First-principles data

According to hybrid DFT (HSE06), Ga on In's site in bixbyite In2O3 (Ia-3) (charge +1, spin 1/2, on the In site with 6 O at a mean 2.18 Å, about C1 symmetry, nucleus: In with 6 O at 2.12 to 2.23 Å, 2.23 Å from the atom with the most spin) has a quadrupole coupling eQVzz/h of ¹¹⁵In of -117 MHz, a field-gradient asymmetry η of 0.22, a net spin on the atom (in its Voronoi cell) of -0.009 electrons, a net s spin on the atom (in its PAW sphere) of -0.007 electrons, a net p spin on the atom (in its PAW sphere) of -0.007 electrons and a net d spin on the atom (in its PAW sphere) of 0.002 electrons.
According to DFT (LDA), wurtzite ZnO containing 33.3 at.% magnesium relative to total cations ((0001) film, in-plane biaxial strain -2%, a single quasi-random Zn₃₂Mg₁₆O₄₈ configuration) (remark: not checked against measurements) has an electromechanical coupling kt² of 7.0 %.
At the hybrid DFT (HSE06) level, antimony substituting for aluminum (Sb_{Al}) in GaAl₇N₈ (Cm) (atomically ordered alloy, substitution at the 4b Wyckoff site, 4 neighbouring N atoms, average site–N distance 1.89 Å) (remark: the host's gap may be too narrow) shows a transition level above valence band (0/-2) of 4.73 eV and a transition level below conduction band (0/-2) of 0.50 eV.
At the rev-vdW-DF2//r2SCAN+rVV10 level, the reaction Hf(MeCp)2Me(OMe) → C14H19HfO* + H* (by C-H scission; Hf(MeCp)2Me(OMe) = methoxo(methyl)bis(methylcyclopentadienyl)hafnium) at a full inhibitor layer of aniline (bound by aniline → C6H6N* + ½ H2; 2.0 per nm²) on bare tungsten(110) (lateral cell area: 1.48 nm²) (remark: not checked against measurements) shows a transition-state energy (relative to the separated reactants) of -0.11 eV, an activation barrier (from the adsorbed state) of 0.82 eV, a shift of the transition-state energy by the inhibitor (inhibited less uninhibited surface, each at its best site) of 2.28 eV and a reaction energy (from the separated reactants to the adsorbed products) of -0.82 eV.